| Formula | System | Method | Remark | Result |
|---|---|---|---|---|
| amorphous In-Zn-O with In:Zn = 5:1 | In atom (bonded to 5 O; 2.86 Å from the defect) at interstitial H (charge -1; as H on metal; nearest metals In at 1.9 Å, In at 2.0 Å, In at 2.9 Å, Zn at 3.1 Å and Zn at 3.4 Å) | r2SCAN meta-GGA | such values missed their lab check, which had only other elements; a learned potential made the glass; usually not the lowest form at this charge | C_Q(¹¹⁵In) 275 MHz; η (EFG) 0.55 |
| amorphous indium gallium zinc oxide with an atomic ratio of In:Ga:Zn = 4:2:3 | In atom (bonded to 6 O; 3.64 Å from the defect) at an O vacancy holding one H (charge -1; as H on metal; the missing O was bonded to 3 In and 1 Zn; nearest metals In at 2.0 Å, In at 2.0 Å, Zn at 2.3 Å, In at 2.7 Å and Zn at 3.2 Å) | LAK on r²SCAN geometries | such values missed their lab check, which had only other elements; a learned potential made the glass; it may ionize in a larger cell; metals trap two of the electrons, and in HSE06 such forms are almost never as stable as charge +1 | C_Q(¹¹⁵In) 210 MHz |
| amorphous In-Zn-O with In:Zn = 1:2 | In atom (bonded to 5 O; 3.71 Å from the defect) at an O vacancy holding two H (charge 0; as two H on metals; the missing O was bonded to 2 In and 1 Zn; nearest metals Zn at 1.8 Å, In at 1.9 Å, In at 2.4 Å, In at 3.1 Å and Zn at 3.6 Å) | r2SCAN meta-GGA | such values missed their lab check, which had only other elements; a learned potential made the glass | C_Q(¹¹⁵In) 147 MHz; η (EFG) 0.32 |
| amorphous indium gallium zinc oxide with an atomic ratio of In:Ga:Zn = 4:1:1 | In atom (bonded to 6 O; 3.32 Å from the defect) at interstitial H (charge -1; as H on metal; nearest metals In at 1.8 Å, Zn at 2.0 Å, In at 2.6 Å, Ga at 3.0 Å and Ga at 3.2 Å) | HSE06 on r²SCAN geometries | such values missed their lab check, which had only other elements; a learned potential made the glass; usually not the lowest form at this charge | C_Q(¹¹⁵In) -111 MHz |
| amorphous indium gallium zinc oxide with an atomic ratio of In:Ga:Zn = 10:1:1 | In atom (with a share of the trapped electrons; neighbours O at 2.14, 2.24, 2.24, 2.32 and 2.35 Å; nearest metal In at 2.93 Å; 2.67 Å from the defect) at interstitial H (charge -1; as a hydroxyl; nearest metals In at 2.5 Å, In at 2.7 Å, In at 2.8 Å, Ga at 2.8 Å and Ga at 2.9 Å) | r2SCAN meta-GGA | such values missed their lab check, which had only other elements; a learned potential made the glass; it may ionize in a larger cell; metals trap two of the electrons, and in HSE06 such forms are almost never as stable as charge +1 | C_Q(¹¹⁵In) -179 MHz; η (EFG) 0.56 |
| amorphous indium gallium zinc oxide with an atomic ratio of In:Ga:Zn = 2:3:1 | In atom (bonded to 5 O at 1.98 to 2.47 Å), pristine, quenched model 6 | r²SCAN with semicore states | such values missed their lab check, which had only other elements; a learned potential made the glass | C_Q(¹¹⁵In) -433 MHz |
| a-InGaZnO4 model prepared by cooling at 3 K/ps | In atom (with a share of the trapped electrons; neighbours O at 2.06, 2.21, 2.41 and 2.42 Å; nearest metal In at 2.85 Å; 2.13 Å from the defect) at an O vacancy with one H 2.1 Å away (charge -1; as H on metal; the missing O was bonded to 2 In, 1 Ga and 1 Zn; the metals nearest to the vacant site are In at 1.3 Å, In at 2.1 Å, Ga at 2.3 Å, Zn at 2.7 Å and Ga at 3.4 Å) | r2SCAN meta-GGA | such values missed their lab check, which had only other elements; a learned potential made the glass; metals trap two of the electrons, and in HSE06 such forms are almost never as stable as charge +1; the sign means little, as η is near 1 | C_Q(¹¹⁵In) -350 MHz; η (EFG) 1 |
| amorphous indium gallium zinc oxide with an atomic ratio of In:Ga:Zn = 3:1:1 | In atom (bonded to 6 O; 3.58 Å from the defect) at interstitial H (charge +1; as a hydroxyl; nearest metals Zn at 2.3 Å, Zn at 2.5 Å, In at 2.6 Å, In at 2.8 Å and In at 2.8 Å) | LAK on r²SCAN geometries | such values missed their lab check, which had only other elements; a learned potential made the glass; includes a lasting rearrangement of the glass | C_Q(¹¹⁵In) -154 MHz |
| amorphous indium gallium zinc oxide with an atomic ratio of In:Ga:Zn = 5:1:6 | In atom (bonded to 6 O; 3.61 Å from the defect) at an O vacancy holding one H (charge -1; as H on metal; the missing O was bonded to 1 In and 2 Zn; nearest metals Zn at 1.9 Å, Zn at 2.0 Å, In at 2.4 Å, In at 2.7 Å and Zn at 2.8 Å) | HSE06 on r²SCAN geometries | such values missed their lab check, which had only other elements; a learned potential made the glass; metals trap two of the electrons, and in HSE06 such forms are almost never as stable as charge +1 | C_Q(¹¹⁵In) -91 MHz |
| amorphous In-Ga-O with In:Ga = 1:1 | In atom (bonded to 5 O; 3.78 Å from the defect) at interstitial H (charge -1; as H on metal; nearest metals In at 1.8 Å, In at 2.0 Å, Ga at 3.1 Å, Ga at 3.5 Å and Ga at 3.7 Å) | HSE06 on r²SCAN geometries | such values missed their lab check, which had only other elements; a learned potential made the glass; usually not the lowest form at this charge | C_Q(¹¹⁵In) -141 MHz |
| amorphous In-Ga-O with In:Ga = 2:1 | In atom (bonded to 5 O; 3.22 Å from the defect) at interstitial H (charge +1; as a hydroxyl; nearest metals Ga at 2.4 Å, In at 2.6 Å, Ga at 2.7 Å, In at 2.7 Å and Ga at 2.8 Å) | LAK on r²SCAN geometries | such values missed their lab check, which had only other elements; a learned potential made the glass | C_Q(¹¹⁵In) 336 MHz |
| amorphous indium gallium zinc oxide with an atomic ratio of In:Ga:Zn = 5:1:3 | In atom (bonded to 5 O; 3.86 Å from the defect) at interstitial H (charge -1; as H on metal; nearest metals Zn at 1.7 Å, In at 1.9 Å, Zn at 2.5 Å, Ga at 2.9 Å and In at 3.2 Å) | r2SCAN meta-GGA | such values missed their lab check, which had only other elements; a learned potential made the glass; usually not the lowest form at this charge | C_Q(¹¹⁵In) -274 MHz; η (EFG) 0.40 |